DFT results

We ran HSE06 on LiAmO₂ (lithium americium oxide) (Pnma) and found that its computed smallest direct band-gap energy Eg,dir is 2.63 eV.
We ran HSE06 on C₁₂H₈CdN₈ (C2/c) and found that its computed smallest direct band-gap energy Eg,dir is 3.34 eV and its computed band gap with SOC is 3.32 eV.
We ran r²SCAN on AgBSe2 (Cc) and found that its computed smallest direct band-gap energy Eg,dir is 1.85 eV.
When BiCu₂AlS₄ (bismuth copper aluminum sulfide) (I-42m) is calculated with HSE06, the computed smallest direct band-gap energy Eg,dir is 1.59 eV, the computed band gap with SOC is 0.71 eV and the computed minimum vertical band gap in the presence of SOC is 1.22 eV.
When FrBa₂Cr₂F₁₁ (francium barium chromium fluoride) (I4/mmm) is calculated with HSE06, the computed smallest direct band-gap energy Eg,dir is 5.91 eV and the computed band gap with SOC is 5.88 eV.
When ZnNiF₅ (zinc nickel fluoride) (C2/c) is calculated with HSE06, the computed smallest direct band-gap energy Eg,dir is 3.26 eV.
When SmBO3 (P-1) is calculated with GW (G0W0@r2SCAN) (remark: 4f levels left out), the computed smallest direct band-gap energy Eg,dir is 8.03 eV, the renormalisation factor Z at the valence-band maximum is 0.79 and the quasi-particle pole strength at the conduction band bottom is 0.85.
When AgCoCrF6 (P-31c) is calculated with HSE06, the computed smallest direct band-gap energy Eg,dir is 4.80 eV.
When Na₂Al(CO₃)(PO₄) (P2₁/m) is calculated with HSE06, the computed smallest direct band-gap energy Eg,dir is 7.13 eV and the computed band gap with SOC is 7.11 eV.
When TaMoO₄ (tantalum molybdenum oxide) (Cmmm) is calculated with HSE06, the computed smallest direct band-gap energy Eg,dir is 1.57 eV.
When CsCuBe2F8 (R-3) is calculated with HSE06, the computed smallest direct band-gap energy Eg,dir is 3.25 eV.
When Sr₂BeZrS₅ (strontium beryllium zirconium sulfide) (Cmc2₁) is calculated with HSE06, the computed smallest direct band-gap energy Eg,dir is 1.83 eV and the computed band gap with SOC is 1.72 eV.